Calculated properties

When an O vacancy (charge 0; 6.8 Å into the amorphous In3GaZn2O8 from the interface; nearest its centre are O at 1.5 Å, Zn at 1.6 Å and Zn at 2.0 Å) in a stack of non-crystalline Al2O3 layer over a non-crystalline In3GaZn2O8 underlayer is calculated with PBEsol on HSE06 geometries (remark: atoms' shifts narrowly missed their lab check; one small model of the interface; includes a wider rearrangement of the stack; atoms move off their sites), the initial-state In 3d binding-energy shift caused by the defect (one atom 3.3 Å from the defect's centre) is 0.03 eV, the initial-state O 1s binding-energy shift caused by the defect (one atom 3.4 Å from the defect's centre) is 0.02 eV, the initial-state Zn 2p binding-energy shift caused by the defect (one atom 3.6 Å from the defect's centre) is -0.08 eV, the initial-state Ga 2p binding-energy shift caused by the defect (one atom 3.8 Å from the defect's centre) is -0.15 eV and the initial-state O 1s binding-energy shift caused by the defect (one atom 3.8 Å from the defect's centre) is -0.10 eV.